A Fe interstitial in 4H-silicon carbide was studied in r2SCAN with HSE06 band edges, where its number of unpaired electrons in the +2 charge state equals 0.00, its number of unpaired electrons in the 0 charge state equals 2, its number of unpaired electrons in the -1 charge state equals 1 and its number of unpaired electrons in the -2 charge state equals 0.00.

A native N interstitial in monoclinic indium gallium nitride InGa3N4 (space group Cm, no. 8) was studied in r2SCAN with HSE06 band edges, where its number of unpaired electrons in the +2 charge state equals 1, its number of unpaired electrons in the +1 charge state equals 2 and its number of unpaired electrons in the 0 charge state equals 1.